Calculated properties

As2S2Te (space group R3m) by HSE06 → theoretical band gap 1.23 eV
Mg2PSb3Si2 (space group C2) by LDA → hole mass (harmonic mean over directions) 0.199 m_e
BaCu2Zn (space group C2/m) by r²SCAN → theoretical band gap 0.00 eV
Pb2Hg4Se3S3 (space group P1), +2% biaxial strain in the (001) plane by BEEF-vdW (remark: doubtful: it relaxed to a cell whose proportions differ from the given one's by over 8%) → volume 32.9 Å³/atom
Al2S4Sr (space group I422), +1.6% equibiaxial strain in (110), other strain components zero by QSGW → theoretical smallest direct gap 5.959 eV
CCa6Mg2 (space group Fm-3m) by PET-OMAD-S (machine-learned potential) → bulk modulus 24 GPa
Ag3CaGa (space group I4mm) by PBEsol+SOC → density of states within about 0.2 eV of the Fermi level 0.426 states/eV per atom
AgBaGeSr (space group R3m) by r2SCAN+SOC → volume 39.3 Å³/atom